Crystal  Space group  System  Functional  Result
monoclinic BaS₄O₁₃  C2/c  -  HSE06  electronic permittivity 2.38; refractive index 1.54; birefringence 0.042; reflectance below the gap 0.045; electronic polarisability 19.8 Å³ per formula unit
Ba2CaIn2As4  C2/m  electrons  HSE06 with spin–orbit coupling  Seebeck coefficient at 300 K (doping 1e+18 per cm³) -371 μV/K; Seebeck coefficient at 300 K (doping 1e+19 per cm³) -186 μV/K; Seebeck coefficient at 300 K (doping 1e+20 per cm³) -84 μV/K; Seebeck coefficient at 300 K (doping 1e+21 per cm³) -13 μV/K